{"compound": "TiNbO4", "space_group": "#119", "system": "at the lattice parameters of HfNbO4", "method": "r²SCAN", "spin polarisation near the Fermi level [%]": 77.93, "largest spin moment on one atom [μB]": 0.610}
{"compound": "Co2Hf3Ge4", "space_group": "#12", "method": "HSE", "formation energy [eV/atom]": -0.45}
{"compound": "PbHg2ZnS4", "space_group": "R3m", "method": "mBEEF", "remark": "doubtful: it includes the strain energy of another functional's geometry", "formation energy [eV/atom]": -0.36}
{"compound": "HoCsSe2", "space_group": "#166", "method": "HSE", "hole mass (harmonic mean over directions) [m_e]": 0.429, "largest spin moment on one atom [μB]": 4.007}
{"compound": "PbHgS2", "space_group": "#156", "method": "GGA-PBEsol", "shear modulus (Hill average) [GPa]": 15.49, "Young's modulus (Hill average) [GPa]": 42.29, "elastic constant C11 [GPa]": 79.98, "elastic constant C12 [GPa]": 35.36, "elastic constant C13 [GPa]": 39.06}
{"compound": "TiNiCo2", "space_group": "P4/mmm", "system": "at 7.5 GPa", "method": "PBEsol+SOC", "magnetic moment [μB/atom]": 0.38}
{"compound": "face-centered cubic Rh", "method": "HSE", "density of states within about 0.2 eV of the Fermi level [states/eV per atom]": 0.877, "mean Fermi velocity [10⁵ m/s]": 8.123}
{"compound": "Ba2Bi2O5", "space_group": "#14", "method": "r²SCAN", "onset of strong absorption (10 per μm) [eV]": 3.423, "reflectance at 589 nm [%]": 16.64, "refractive index at 589 nm": 2.378, "extinction coefficient at 589 nm": 0.000, "refractive index at 193 nm": 1.988, "extinction coefficient at 193 nm": 1.331}
{"compound": "Cr2ZrTiN4", "space_group": "C2/m", "system": "spins up-up-down", "method": "LDA", "remark": "doubtful", "energy relative to the parallel start [meV per Cr atom]": 125.6}
{"compound": "Nb3VSe10", "space_group": "#6", "method": "HSE06+D3(BJ)", "calculated smallest direct gap [eV]": 0.377}
{"compound": "La2Pd4P3", "space_group": "#119", "method": "optB86b-vdW", "density of states within about 0.2 eV of the Fermi level [states/eV per atom]": 0.216}
{"compound": "HfMnCoSn", "space_group": "#216", "method": "RPA@r2SCAN", "formation energy [eV/atom]": -0.24}
{"compound": "Ca2Au4GaGe3", "space_group": "P-4m2", "method": "MACE-MPA-0 (machine-learned potential)", "remark": "without LO-TO splitting", "highest zone-center phonon [cm-1]": 202}
{"compound": "RuPt2NiAl4", "space_group": "#65", "method": "SevenNet-l3i5 (machine-learned potential)", "volume [Å³/atom]": 13.8}
{"compound": "C2HCl5", "space_group": "#62", "system": "+1.6% uniaxial strain parallel to [001]", "method": "HSE06+D3(BJ)", "calculated smallest direct gap [eV]": 6.082}
{"compound": "Ag3NbO4", "space_group": "#121", "method": "AM05", "hole mass (harmonic mean over directions) [m_e]": 1.665}
{"compound": "ordered AlP0.4As0.4Sb0.2", "space_group": "#5", "method": "MACE-MPA-0 (machine-learned potential)", "bulk modulus [GPa]": 81}
{"compound": "YSc2Ge4", "space_group": "#71", "method": "r²SCAN", "remark": "without LO-TO splitting", "highest zone-center phonon [cm-1]": 260}
{"compound": "C10H6Br2AgCl4N2", "space_group": "#2", "system": "pressure: 1 GPa", "method": "r2SCAN+D3(BJ)", "lattice constant a [Å]": 6.245, "lattice constant b [Å]": 7.512, "lattice constant c [Å]": 8.513, "density [g/cm³]": 2.648, "mean distance to the nearest neighbour [Å]": 1.411, "mean distance from the Cl site to its first shell of neighbours [Å]": 1.719}
{"compound": "La2BiTe", "space_group": "#59", "method": "GGA-PBEsol", "volume [Å³/atom]": 34.0}
{"compound": "CaGa2Se2Te2", "space_group": "#66", "method": "HSE", "lattice constant a [Å]": 6.557, "lattice constant b [Å]": 10.93, "lattice constant c [Å]": 11.27, "density [g/cm³]": 4.874, "mean distance to the nearest neighbour [Å]": 2.604, "shortest distance from Se to its first shell of neighbours [Å]": 2.417}
{"compound": "ordered K2LiAl0.5Ga0.5P2", "space_group": "#23", "system": "+1.5% biaxial strain parallel to (001), zero out-of-plane strain", "method": "HSE", "mean distance to the nearest neighbour [Å]": 2.759, "shortest distance from Ga to its first shell of neighbours [Å]": 2.449, "longest distance from Ga to its first shell of neighbours [Å]": 2.449}
{"compound": "Ti2Ni4ZnAl", "space_group": "#164", "system": "uniaxially strained by -3.6% along [1-100], zero transverse strain", "method": "PET-OMat-S (machine-learned potential)", "energy relative to the unstrained cell [meV/atom]": 13.97, "uniaxial stress, positive in tension [GPa]": -9.878}
{"compound": "BaP2O6", "space_group": "C2/c", "system": "on the lattice of BaAs2O6", "method": "GGA-PBEsol", "electron effective mass [m_e]": 0.57}